* Ti<sub>2</sub>RuAl [Fm-3m, cubic]: PBEsol formation energy -0.42 eV/atom
* Li<sub>5</sub>TmMg<sub>2</sub>Ir<sub>2</sub> [R-3m, rhombohedral]: PBE (remark: 4f moments left out) net magnetic moment μ 0.00 μ_B/atom